Zn2BePbS4 [#156]; PBEsol; electron effective mass 0.92 m_e
YInSc2N4 [#166]; WC; electron effective mass 0.38 m_e
Al3PAs2 [#25]; LDA; electron effective mass 0.36 m_e
CsKAg2Te2 [P-3m1]; LDA; electron effective mass 0.05 m_e